Simulation summary

Q: What does DFT (PBE) give for the neutral V_Zr defect in cubic BaZrO3 (40-atom simulation cell) (remark: doubtful: the moment doesn't fit the electron count, so bands are partly filled on this k-mesh)?
A: The net μ_spin per cell is 3.335 μ_B and the maximum local spin moment is 0.389 μ_B.

Task: estimate the rSCAN result for the neutral B_i defect in BN (Cmc21, No. 36) (biaxial ε∥ = +1% on (11-20), 32 atoms/cell).
Answer: net μ_spin per cell 1 μ_B and maximum local spin moment 0.408 μ_B

Q: What does DFT (PBEsol) give for P substituting for S in CdMgSSe (Pmm2) (1 in 8)?
A: The net μ_spin per cell is 1 μ_B and the maximum local spin moment is 0.317 μ_B.

Task: estimate the LDA (VWN) result for the As_Se defect (next to 3 Sb) in a sheet of GeSb2Se4 (doped with 25% arsenic, biaxially strained in-plane by +2.4%) (remark: doubtful).
Answer: net μ_spin per cell 0.000 μ_B and maximum local spin moment 0.000 μ_B

Task: estimate the DFT (PBE) result for the neutral F_i defect in GaAlO3 (R32, No. 155) (40-atom simulation cell).
Answer: net μ_spin per cell 1 μ_B and maximum local spin moment 0.243 μ_B

Task: estimate the HSE06 hybrid DFT result for the In_Zn defect (site 1 of 2) in 4H-ZnS (P63mc, No. 186) (1 of 16 replaced) (remark: doubtful).
Answer: net μ_spin per cell 0.498 μ_B and maximum local spin moment 0.163 μ_B

Task: estimate the r2SCAN meta-GGA result for a neutral Si vacancy in GeSi2N4 (I-42d) (28-atom cell).
Answer: net μ_spin per cell 4 μ_B and maximum local spin moment 0.539 μ_B

Q: What does DFT (PBEsol) give for As substituting for S in GeSiS4 (I-4) (1 in 20)?
A: The net μ_spin per cell is 1 μ_B and the maximum local spin moment is 0.283 μ_B.

Q: What does TPSS give for a neutral H interstitial in WO3 (Pm-3m) (32-atom cell)?
A: The net μ_spin per cell is 1 μ_B and the maximum local spin moment is 0.371 μ_B.

Task: estimate the DFT (PBE) result for the neutral Li_i defect in B1 BaS (32-atom simulation cell) (remark: doubtful).
Answer: net μ_spin per cell 0.240 μ_B and maximum local spin moment 0.002 μ_B

Task: estimate the PBE+U result for the Al_Zn defect in LiNbO3-type ZnTiO3 (Al doping level: 25%).
Answer: net μ_spin per cell 1 μ_B and maximum local spin moment 0.629 μ_B

Task: estimate the DFT-LDA result for the neutral P_i defect in GaP (C2/m, No. 12) (biaxial ε∥ = -1% on (11-20), 36 atoms/cell) (remark: doubtful).
Answer: net μ_spin per cell 0.238 μ_B and maximum local spin moment 0.026 μ_B

Task: estimate the DFT (PBEsol) result for the neutral V_Si defect (site 5 of 5) in SnSi5 (P3m1, No. 156) (24-atom simulation cell) (remark: doubtful: the moment doesn't fit the electron count, so bands are partly filled on this k-mesh).
Answer: net μ_spin per cell 0.661 μ_B and maximum local spin moment 0.086 μ_B

Q: What does r2SCAN meta-GGA give for the In_Zn defect in ordered ZnTe0.25Se0.75 (P-43m, No. 215) (1 of 16 replaced) (remark: doubtful)?
A: The net μ_spin per cell is 0.926 μ_B.

Q: What does DFT (PBE) give for the Ga_Mg defect in ordered Mg0.5Zn0.5Se (R3m, No. 160) (1 of 7 replaced)?
A: The net μ_spin per cell is 0.924 μ_B and the maximum local spin moment is 0.223 μ_B.

Task: estimate the r2SCAN meta-GGA result for the Cu_Zn defect in CdZn2O3 (Imm2, No. 44) (1 of 10 replaced).
Answer: net μ_spin per cell 1 μ_B and maximum local spin moment 0.651 μ_B

Task: estimate the PW91 result for the S_N defect (site 3 of 4) in ordered MgGe0.5Si0.5N2 (Pc, No. 7) (1 of 16 replaced).
Answer: net μ_spin per cell 1 μ_B and maximum local spin moment 0.315 μ_B

Q: What does HSE06 hybrid DFT give for Sb substituting for Si (site 2 of 3) in 6H-SiC (P63mc) (1 in 24) (remark: doubtful)?
A: The net μ_spin per cell is 0.500 μ_B and the maximum local spin moment is 0.023 μ_B.

Task: estimate the DFT (PBE) result for a neutral Cu interstitial in rock-salt YN (Fm-3m) (32-atom cell) (remark: doubtful).
Answer: net μ_spin per cell 0.318 μ_B and maximum local spin moment 0.005 μ_B

Task: estimate the DFT-LDA result for Ge substituting for Ga (site 5 of 6) in InGa3TeSe3 (P1) (1 in 12) (remark: doubtful).
Answer: net μ_spin per cell 0.000 μ_B and maximum local spin moment 0.000 μ_B

Q: What does r2SCAN meta-GGA give for a neutral Sc vacancy in ScZnInO4 (R3m) (28-atom cell)?
A: The net μ_spin per cell is 3 μ_B and the maximum local spin moment is 0.372 μ_B.

Q: What does DFT (PBE) give for the Al_Ti defect (site 1 of 2) in Ti5SiN8 (I-4, No. 82) (1 of 10 replaced) (remark: doubtful: the moment doesn't fit the electron count, so bands are partly filled on this k-mesh)?
A: The net μ_spin per cell is 0.637 μ_B and the maximum local spin moment is 0.036 μ_B.

Q: What does DFT (PBE) give for a neutral Sc vacancy in Y2ScAlN4 (R3m) (32-atom cell) (remark: doubtful: the moment doesn't fit the electron count, so bands are partly filled on this k-mesh)?
A: The net μ_spin per cell is 2.199 μ_B and the maximum local spin moment is 0.270 μ_B.

Task: estimate the DFT (PBEsol) result for the neutral V_La defect in LaAlO3 (Imma, No. 74) (40-atom simulation cell) (remark: doubtful: the moment doesn't fit the electron count, so bands are partly filled on this k-mesh).
Answer: net μ_spin per cell 0.832 μ_B and maximum local spin moment 0.040 μ_B